DFT results

SiOCH model surface of methylated a-SiO2 (2.8 Si-CH3/nm², 1.4 OH/nm²), reaction O-H* + MoO2Cl2 → O-MoO2Cl* + HCl at a full inhibitor layer of acetylacetone (enol) (bound by Hacac + OH* → C5H7O2* + H2O; 0.7 per nm²), 1.45 nm² of surface per supercell / HSE06-D3(BJ)//r2SCAN+rVV10 (remark: not checked against measurements; one patch of a glass that a learned potential made; the slab may have a lower form) / ETS − E(separated reactants): 1.33 eV / activation barrier from the adsorbed state: 1.99 eV / reaction energy from the separated reactants to the adsorbed products: 0.19 eV / ΔE, separated reactants → separated products: 0.65 eV
P21/c ZrO2 with 3.12% of the cations replaced by Ti, unstressed, disorder represented by a single Zr31TiO64 quasirandom cell / LDA (remark: not checked against measurements) / shortest pseudocubic lattice parameter: 5.075 angstrom / intermediate axis length of the pseudocubic unit cell: 5.172 angstrom / long-axis lattice parameter of the pseudocubic cell: 5.234 angstrom